First-principles data

[RPBE] Cu (space group Fm-3m), in shear on (111) along [11-2], other stresses relaxed: true (Cauchy) shear stress when sheared by 14% = 1.98 GPa, true (Cauchy) shear stress when sheared by 15.8% = 1.94 GPa, true (Cauchy) shear stress when sheared by 17.5% = 1.86 GPa
[LAK ΔSCF on r²SCAN geometries] amorphous In-Ga-Zn oxide (In:Ga:Zn = 4:2:3), Ga atom (neighbours O at 1.82, 1.84 and 1.96 Å; H at 1.59 Å; nearest metal In at 3.20 Å; 1.59 Å from the defect) at an O vacancy holding two H (charge +2; as one H on metal and a hydroxyl; the missing O was bonded to 2 In and 2 Ga; nearest metals Ga at 1.8 Å, Ga at 2.2 Å, In at 2.4 Å, In at 2.5 Å and Zn at 3.5 Å) (remark: not checked against measurements; a learned potential made the glass; without the cell's charged background, about 0.2 eV higher per unit of positive charge): Ga 2p XPS binding energy shift vs. the mean over Ga atoms in the defect-free film = 0.62 eV
[LAK + Boltzmann transport with a constant mean free path] body-centered cubic strontium, cell and coordinates from the r²SCAN meta-GGA (remark: not checked against measurements): transverse orbital magnetoresistance Δρ/ρ at Bλ = 100 T nm (averaged over three axes) = 4.0 %, transverse orbital magnetoresistance Δρ/ρ at Bλ = 1000 T nm (averaged over three axes) = 87 %, longitudinal orbital MR (three-axis average, field × mean free path = 100 T nm) = 3.4 %, longitudinal orbital MR (three-axis average, field × mean free path = 1000 T nm) = 77 %
[HSE06 on r²SCAN geometries] boron phosphide (BP) (space group F-43m, #216), (112) APB, arithmetic mean for a pair of non-equivalent boundaries (remark: not checked against measurements): fault energy per unit area = 1060 mJ/m²
[RPBE//rev-vdW-DF2] reaction 2 MoOF4(g) + 3/2 CH3OH(g) → Mo(s) + MoO2F2(g) + 3/2 CO(g) + 6 HF(g) (remark: this method missed its lab check, putting depositions too far uphill): electronic energy of reaction = 3.95 eV, reaction free energy ΔG(T = 200 °C, pi = 1 bar for each gas) = 0.35 eV, reaction free energy ΔG(T = 300 °C, pi = 1 bar for each gas) = -0.34 eV, reaction free energy ΔG(T = 400 °C, pi = 1 bar for each gas) = -1.03 eV
[r²SCAN] amorphous mixed oxide of indium, gallium and zinc in the atomic proportions 3:1:1, O atom (bonded to 2 In and 2 Zn; 3.17 Å from the defect) at an O vacancy (charge 0; the missing O was bonded to 4 In; nearest metals In at 1.9 Å, In at 2.0 Å, In at 2.6 Å, In at 2.6 Å and In at 3.6 Å) (remark: such values missed their lab check; a learned potential made the glass): ¹⁷O NMR quadrupolar coupling parameter C_Q = -2.73 MHz, ηQ = 0.37
[scalar-relativistic r²SCAN] isolated neutral N–Co atom pair, collision: head-on, energy: CM frame, electronic state: lowest found (remark: not checked against measurements; r2SCAN's free Co atom has a configuration that isn't the lowest in CCSD(T)): internuclear separation at closest approach for E = 1 eV = 1.230 Å, internuclear separation at closest approach for E = 3 eV = 1.174 Å, internuclear separation at closest approach for E = 10 eV = 1.058 Å, internuclear separation at closest approach for E = 30 eV = 0.898 Å, internuclear separation at closest approach for E = 100 eV = 0.702 Å, internuclear separation at closest approach for E = 300 eV = 0.536 Å
[CCSD(T)//ωB97X-D3(BJ)] gas-phase ion-pair formation e⁻ + ZnMe(SMe) → Zn(SMe)⁺ + CH3⁻ + e⁻ (remark: not checked against measurements): thermodynamic threshold (T = 0 K) = 10.89 eV
[r²SCAN on HSE06 geometries] corundum (alumina), pair made of a germanium dopant on an aluminum site and an oxygen vacancy, charge 0, spin 1/2, about C1 symmetry, nucleus: Ge with 3 O at 1.95 to 2.20 Å, part of the defect and with the most spin: nuclear quadrupole coupling constant CQ of ⁷³Ge = 55.9 MHz, atomic spin population (Voronoi partitioning) = 0.254 electrons
[CCSD(T)//ωB97X-D3(BJ)] the gas-phase ion-pair formation e⁻ + AuCl(CO) → Au(CO)⁺ + Cl⁻ + e⁻ (remark: not checked against measurements): thermodynamic threshold (T = 0 K) = 8.61 eV
[HSE] interstitial H near the interface of nitrided SiO2 on the polar faces of 4H-SiC, 3.5 Å into the amorphous SiO2 from interface 1, the Si face, (0001), of 4H-SiC against nitrided SiO2, bonded to 1 C at charge +1, bonded to 1 Si at charge -1 (remark: one site in one model; this method missed its lab check): Fermi contact coupling of 1H at the atom carrying the most spin, charge state 0 = 1458.8 MHz
[RPBE//rev-vdW-DF2] Ni(CH2CHCH2)2 on Si-terminated NiSi2(111) (remark: the same calculation in rev-vdW-DF2 missed its lab check): adsorption energy ΔE_ads (exothermic negative) = -1.52 eV, formation energy relative to Ni(s), CH4(g) and H2(g) = 6.24 eV